{"formula": "TiAl3-type Pd3V", "case": "applied [100]–[001] shear of +4.5%", "xc": "DFT-r2SCAN", "lowest optical phonon at the zone centre (negative if imaginary) [cm⁻¹]": 142.0}
{"formula": "CsPH2", "sg": "Imm2", "xc": "DFT (LDA)", "electron effective mass [m_e]": 0.33}